Calculated properties

We ran r2SCAN on HgZn2Si3As6 (space group C2) and found that its ion-clamped dielectric constant (r²SCAN) is 12.27.
When ordered In0.75Ga0.25N (space group I-42m) is calculated with r2SCAN, the ion-clamped dielectric constant (r²SCAN) is 8.91.